formula	symmetry	system	method	remark	direct nonradiative multiphonon electron capture cross section at T = 300 K, initial charge state -1 [cm²]
α-quartz SiO2	P3221, no. 154	Ir-for-Si substitution (Ir_Si), spin-polarized, total moment 2 μB at charge state -1 and 1 μB at charge state -2	r²SCAN + one-dimensional multiphonon theory with HSE06 coupling	the repulsion is overstated; such values missed their lab check badly, and real capture can be far faster	1.3e-20